First-principles data

1. aqueous [In(C6H4O2)2(H2O)2]⁻, octahedral, singlet, ligand bound by 4 phenolic O; ligand, in any protonation state: catecholate: B3LYP-D4/C-PCM with no outer waters bond length from In to the ligand's phenolic O 2.134 Å, In–OH2 bond length 2.368 Å